First-principles data

Compound & Symmetry & Case & Method & Remark & Result \\
\hline
Fe$_{2}$AlO$_{4}$ spinel & - & -0.75% biaxial strain in the (111) plane & PBEsol & - & volume 10.0 Å3/atom \\
BiNbO$_{4}$ & P$\bar{4}$m2 & - & PBEsol & doubtful: it includes the strain energy of another functional's geometry & heat of formation -1.93 eV/atom \\
HgMgO$_{2}$ & R3m & - & PBEsol & - & density ρ 7.421 g/cm^3; mean nearest-neighbour (NN) spacing 2.028 Å; unit-cell parameter a 3.371 Å; c-axis lattice parameter 17.52 Å; average Mg-site bond length (4 nearest neighbors) 2.001 Å \\
Ti$_{2}$WPtSi$_{4}$ & Pm & at 4 GPa & PET-OMat-S (machine-learned potential) & - & volume 14.6 Å3/atom \\